| crystal | system | theory | result |
|---|---|---|---|
| gaseous ZnCl(OH)⁻ | doublet, anion of: chloro(hydroxo)zinc | ωB97X-D3(BJ) | zero-point energy 0.359 eV |
| gaseous AsPhCl2⁻ | doublet, anion of: dichloro(phenyl)arsine | ωB97X-D3(BJ) | zero-point energy 2.522 eV |
| gaseous Y(SMe)3⁺ | doublet, cation of: tris(methanethiolato)yttrium | ωB97X-D3(BJ) | zero-point energy 3.186 eV |
| gaseous Fe(CO)(NO) | name: carbonyl(nitrosyl)iron | ωB97X-D3(BJ) | zero-point energy 0.392 eV; lowest harmonic wavenumber 66 cm-1; highest harmonic wavenumber 2113 cm-1 |
| gaseous (SiCl3)2O | name: hexachlorodisiloxane | ωB97X-D3(BJ) | zero-point energy 0.471 eV |
| gaseous Ru(allyl)Cl(CO)2⁺ | doublet, cation of: (allyl)dicarbonylchlororuthenium | ωB97X-D3(BJ) | zero-point energy 2.456 eV |
| gaseous PF3 | name: phosphorus trifluoride | ωB97X-D3(BJ) | zero-point energy 0.236 eV |
| gaseous OsOF2⁻ | doublet, anion of: difluorooxoosmium | ωB97X-D3(BJ) | zero-point energy 0.162 eV |